First-principles data

[PET-MAD-S 1.6 (machine-learned potential)] hexagonal RbC8 (space group P6/mmm), -2% (0001) biaxial strain: cell volume per atom = 12.8 Å³ per atom